Simulation summary

formula	space group	functional	result
rhombohedral Ga2MgRh2Zn2	R-3m	r2SCAN meta-GGA	volume-normalised absorption cross-section of a small spherical particle in water over 400–700 nm 18 μm²/μm³; volume-normalised absorption cross-section of a small spherical particle in water over 700–1350 nm 7.1 μm²/μm³
monoclinic Ca2CuO6Ru	C2	r²SCAN+U	distance between the nearest ruthenium and oxygen atoms 1.93 Å; distance between the nearest copper and oxygen atoms 1.99 Å; distance between the nearest calcium and oxygen atoms 2.28 Å